Crystal	Case	Functional	Bader net atomic charge of the reacting Ru at the saddle point [e]	Bader net atomic charge of the reacting Mo at the saddle point [e]	Bader net atomic charge of the reacting O at the saddle point [e]
Ru(0001) with O adatoms occupying 25% of the hcp hollow sites in a (2×2) array	reaction MoOCl4 → MoCl4* + O*, 1.01 nm² cell	r²SCAN+rVV10	0.14	1.79	-0.88